Simulation summary

When LiIrF5 in C2/c is calculated with r2SCAN, the calculated energy gap including spin-orbit interaction is 0.74 eV.
We ran r2SCAN on AgIrF<sub>5</sub> in C2/c, No. 15 and found that its calculated energy gap including spin-orbit interaction is 0.49 eV.